| crystal | system | theory | remark | core-level Mo 3d5/2 binding energy (from the Fermi level, calibrated to one measured line) [eV] | core-level Mo 3d5/2 binding-energy shift (relative to the substrate's own line) [eV] | initial-state part of the Mo 3d5/2 shift (relative to the substrate's own line) [eV] | final-state (screening) part of the Mo 3d5/2 shift (relative to the substrate's own line) [eV] |
|---|---|---|---|---|---|---|---|
| p(2×1)-O/Mo(110) (0.5 ML, threefold hollow) | surface Mo atom (bonded to O and 10 Mo, and to F of the adsorbate; 1.1 Å below the adsorbate-free surface's top heavy atom; one of 4 alike) beside reacted XeF2 (split into Xe (with no bond to the surface) and 2 × F (on Mo)), adsorbed at an areal density of 0.89/nm² | r²SCAN ΔSCF on r²SCAN+rVV10 geometries | its lab check passed, but had no case like this; other products may be lower | 228.12 | 0.22 | 0.36 | -0.14 |